Calculated properties

When tetragonal TlAlSb₂ (P4̄m2, tetragonal) is calculated with PBEsol, the bulk elastic modulus is 44 GPa.